First-principles data

| Crystal | Space group | System | Theory | Remark | VBM depth below vacuum [eV] | measured |
|---|---|---|---|---|---|---|
| GaGeTe | - | V_Te× in a sheet, supercell of 24 atoms | HSE03 | doubtful | 4.90 | - |
| Ca3CdO4 | P4/mmm, No. 123 | (110) surface plane, 9.5 Å thick | PBEsol | - | 4.19 | - |
| InAlGa2P4 | Cm, No. 8 | (010) surface plane, 7.9 Å thick | PBE+D3(BJ) | - | 5.56 | - |
| LiGaTe2 | - | (11-20) film, about 11 Å thick (on the ordered crystal's own axes), with S for the outermost Te | HSEsol | - | 5.74 | - |
| BeZnO2 | I-42d | (110) surface, 9.0 Å film | LDA | - | 6.73 | - |
| WMo2S6 | Cm, No. 8 | sheet, 4-layer-thick film | optB88-vdW | doubtful | 5.27 | - |
| SnPtSe4 | P2/m, No. 10 | sheet, 1 ML | LDA | - | 5.61 | - |
| B1 PbTe | - | (001) surface plane, 16.1 Å thick | PBEsol | - | 4.56 | PbTe (Fm-3m): ionisation energy = 5 eV (sum of gap and electron affinity) |
| YTlBr4 | Cmmm, No. 65 | (010) surface plane, 20.9 Å thick | PBEsol | - | 6.47 | - |
| SnSSe | P2/m | sheet, 5 layers | PBE0 | - | 6.95 | - |
| Cu2InAlO4 | C2/m, No. 12 | (010) surface plane, 4.6 Å thick | PBEsol | - | 4.71 | - |
| BaCaZr2O6 | Imm2, No. 44 | (100) surface plane, 11.7 Å thick | PBEsol | - | 5.52 | - |
| ordered Ge0.75Si0.25 | C2/m, No. 12 | (100) surface plane, H-terminated 19.5 Å slab | r2SCAN+rVV10 | - | 4.52 | - |
| low cristobalite (SiO2) | - | (001) surface plane, 7.0 Å thick | PBEsol | - | 8.11 | SiO2 (amorphous): ionisation energy = 9.4 eV |
| CaC2 | I4/mmm | (001) surface, 9.5 Å film | r2SCAN | - | 6.31 | - |
| α-quartz GeO2 | P3221 | (0001) surface, 11.4 Å film | PBE | - | 8.33 | - |
| ordered Hf0.5Ti0.5O2 | C2/m, No. 12 | (100) surface plane, 5.0 Å thick | PBE | - | 5.93 | - |
| chalcopyrite CuInS2 | I-42d, No. 122 | (110) surface plane, 7.8 Å thick | HSE06 | - | 5.81 | CuInS2 (I-42d): ionisation energy = 5.05 eV |
| SrH2 | - | (001) film, thickness ≈ 14 Å, Br substituted for the outermost H | PBEsol | - | 5.87 | - |
| hexagonal La2O3 | P-3m1, No. 164 | (0001) surface plane, 12.1 Å thick | PBE+D3 | - | 5.48 | - |
| CdSb | Pbca, No. 61 | (001) surface plane, 13.1 Å thick | r2SCAN | - | 4.63 | - |
| Cd2HgSTe2 | Imm2, No. 44 | (010) surface plane, 4.5 Å thick | r2SCAN | - | 5.44 | - |
| BaZnAsF | P4/nmm, No. 129 | (100) surface plane, 8.4 Å thick | PBEsol | - | 3.62 | - |
| ordered Sn0.25Si0.75C | P3m1, No. 156 | (11-20) surface plane, 6.4 Å thick | PBE | - | 5.23 | - |